DFT results

Calculations on La2Ni4PdSi3 (space group P-4m2) with DFT (r2SCAN) yield a Drude plasma energy ħΩ_p of 4.01 eV, a √⟨v_F²⟩ of 3.82 ×10⁵ m/s, a ρ·λ of 12.6 ×10⁻¹⁶ Ω m², a smallest principal plasma frequency of 2.27 eV, a Drude plasma energy (maximum over directions) of 4.65 eV and a product of resistivity and electron mean free path along the most favourable axis of 9.47 ×10⁻¹⁶ Ω m².